Computed values

Calculations on In incorporated on the Sn sublattice in ZrTi<sub>2</sub>SnTe<sub>8</sub> [P2/m, #10] (1 out of 4) with DFT-PBE yield a density of states N(E) averaged over approximately E<sub>F</sub> ± 0.4 eV of 0.499 states/eV per atom.
Calculations on Zr<sub>6</sub>CoAlGa [P-6, #174] with MACE-MPA-0 (machine-learned potential) yield an enthalpy of formation of -0.39 eV/atom.